[DFT-r2SCAN] CGa₃Ta₂Zr₃ (space group Cmcm, #63): net magnetic moment μ = 0.00 μB/atom
[DFT-r2SCAN] O₅Sn₂Zn (space group Cmcm, #63): net magnetic moment μ = 0.00 μB/atom
[r²SCANh] RaSiP2 (space group C2/c): net magnetic moment μ = 0.00 μB/atom
[r²SCAN+rVV10] Ba6BiSc(BO3)6 (space group R-3): net magnetic moment μ = 0.00 μB/atom
[DFT-r2SCAN] RbSc₃Se₆Th₂ (space group P3̄m1, #164): net magnetic moment μ = 0.00 μB/atom
[DFT-r2SCAN] NSnTi₂ (space group P6₃/mmc, #194): net magnetic moment μ = 0.00 μB/atom
[r²SCAN+rVV10] AgBaLiS₄Sn (space group I4̄, #82): net magnetic moment μ = 0.00 μB/atom
[DFT-r2SCAN] FeIr₂Ni₂ (space group R3̄m, #166) (remark: the magnetic order is undecided): net magnetic moment μ = 0.93 μB/atom
[DFT-r2SCAN] CaPt₈ (space group I4/mmm, #139): net magnetic moment μ = 0.00 μB/atom
[DFT-r2SCAN] Gd₄O₂₃Y₁₂ (space group P1, #1) (remark: the magnetic order is undecided): net magnetic moment μ = 0.00 μB/atom
[DFT-r2SCAN] LaO₃ (space group P4̄m2, #115): net magnetic moment μ = 0.00 μB/atom
[DFT-r2SCAN] AlHO₂ (space group Pnma, #62): net magnetic moment μ = 0.00 μB/atom